Computed values

Task: estimate the HSE06 result for SrZrPt2 (P4/mmm) (remark: doubtful: it includes the strain energy of another functional's geometry).
Answer: formation energy from the elements -1.0 eV/atom

Q: What does GGA-PBEsol give for the intermetallic Nb₂W₈Mo(0 0 1) surface (C2/m) (13.7 Å thin film)?
A: The surface energy per unit area is 3.8 J m⁻².

Task: estimate the r²SCAN result for the (001) surface of TiV2Si6 (C222) (19.1 Å film).
Answer: average nearest-neighbor distance ⟨d_NN⟩ 2.484 angstrom, z_max − z_min of the slab's atomic positions 17.19 angstrom and separation of the closest pair of atoms 2.425 angstrom

Q: What does OFR2 give for the neutral point defect Va(Ru) in La₂RuFeSi₄ (lanthanum ruthenium iron silicide) (Amm2) (32-atom simulation cell, with respect to the elemental phases) (remark: doubtful: it includes the strain energy of another functional's geometry)?
A: The formation enthalpy is 2.0 eV.

Task: estimate the GGA-PBEsol result for the (110) surface of CaMgLa2 (P4mm) (7.8 Å film) (remark: doubtful).
Answer: density of states within about 0.2 eV of the Fermi energy 1.313 states/eV per atom

Task: estimate the r²SCAN result for a neutral As vacancy in Na2ThAs2 (P-3m1) (45-atom cell) (remark: doubtful).
Answer: total spin moment m_s of the cell 0.499 μB and maximum spin magnetic moment on a single atom 0.032 μB

Task: estimate the HSEsol result for the intermetallic AgAl₇(11-20) surface (R-3m) (4.3 Å thin film).
Answer: workfunction 4.3 eV

Task: estimate the PET-OMAD-S (machine-learned potential) result for Ti₄C₂PSe (P-6m2).
Answer: Voigt–Reuss–Hill shear modulus 126.9 GPa, Young's modulus E in the Hill approximation 307.2 GPa, c11 304.3 GPa, c12 101.5 GPa, c13 106.8 GPa and c33 355.9 GPa

Q: What does WC give for Cs₂RbAg₃As₂ (cesium rubidium silver arsenide) (R-3m)?
A: The m_h* (harmonic average over directions) is 0.981 m_e and the mixing enthalpy with respect to R-3m Cs₃Ag₃As₂ and R-3m Rb₃Ag₃As₂ is 20.22 meV/atom.

Q: What does LDA give for Co2MgSi (Immm)?
A: The V/N is 11 Å³/atom.

Q: What does r²SCAN give for Fe substituting for Co (site 1 of 2) in Y5Co2Si (Fmmm) (1 in 8)?
A: The average distance from the impurity site to its closest neighbour is 2.246 angstrom.

Task: estimate the r²SCAN result for the point defect Ga(Au) (site 4 of 5) in intermetallic Mg₃Au₁₂In (P4/mmm) (1/24 substitution).
Answer: c lattice constant 16.69 angstrom, average of the 12 shortest interatomic distances from the doping site 2.893 angstrom and change in average atomic volume -0.144 %

Task: estimate the HSE06 result for ordered Al₀.₂₅In₀.₅Ga₀.₂₅P₀.₇₅Sb₀.₂₅ (Pm).
Answer: V/N 25 Å³/atom

Task: estimate the r²SCAN result for intermetallic Co₄Pd₃Pt₃Ni₂ (P1).
Answer: formation energy from the elements 0.0 eV/atom

Q: What does N12 give for the (11-20) surface of Ti4InGeC2 (P-6m2) (6.2 Å film)?
A: The density of states within about 0.2 eV of the Fermi energy is 0.733 states/eV per atom.

Q: What does GGA-PBEsol give for a neutral C interstitial in TaFePt14 (P4/mmm) (32-atom cell, from the pure elements) (remark: doubtful)?
A: The formation enthalpy is 1.7 eV.